DFT results

At the DFT (PBE) level, the S(As) defect (site 4 of 5) in rhombohedral Al7P2As5 in R3m, rhombohedral (1 out of 15) shows a ΔE_sub of 0.30 eV.
At the DFT-LDA level, C substituting for N in CaN2 in I4/mmm (1 in 16) (remark: doubtful: it includes the strain energy of another functional's geometry) shows a ΔE_sub of 0.78 eV.